Crystal, Symmetry, System, Functional, Electronic density of states near the Fermi level (within about 0.4 eV) [states/eV per atom]
Hf1 Mo2 N3, P6₃/mmc, "ε_biax = +3% in the (112̄0) plane, all other strains zero", r2SCAN+rVV10, 0.357
SnSi5C4Ge2, P3m1, -, GFN1-xTB (tight binding), 0.141